Calculated properties

Formula; Space group; Method; Incompressibility [GPa]
Ti3Cu2; I4/mmm; DFT (PBEsol); 137
monoclinic VNi₅; C2/m; SevenNet-l3i5 (machine-learned potential); 221